pristine Si(001)(2×1), band of the rock of CH3 bonded to Ge (mixed with the scissor of GeH2 bonded to C and Si; the lower in wavenumber of 2 such; one mode per cell) at the reacting site after the step GeH3CH3(g) → GeH2CH3* + H* (at the two atoms of one dimer (bare Si and bare Si)), 2.4 nm² cell by DFT (PBEsol) (remark: the product may have lower forms) → ν̃_harm 786 1/cm
hexagonal gallium mononitride, Li_Ga-Mn_Ga pair, charge 0, Cs symmetry, local vibrational mode: the highest of 7, mostly of atoms other than the defect's Li by RPBE at r2SCAN's lattice → ν_harm 781 1/cm